Simulation summary

| Compound | Symmetry | Theory | Remark | Energy of mixing from Cu3Ga and Au3Ga in the Pm-3m structure [meV/atom] |
|---|---|---|---|---|
| Cu5AuGa2 | #139 | r2SCAN | doubtful: the cell and its end members may not have kept one structure | 12.57 |